DFT results

When RbScO2 (#194) is calculated with r2SCAN+rVV10, the bulk modulus B is 110 GPa.